According to r2SCAN + SOC, RhPt2Ag (R-3m) has a rhodium orbital moment m_orb for S ∥ c of 0.061 μB, a platinum orbital moment m_orb for S ∥ c of 0.045 μB, an orbital moment μ_L of Rh for spins parallel to the a axis of 0.021 μB and an orbital moment μ_L of Pt for spins parallel to the a axis of 0.073 μB.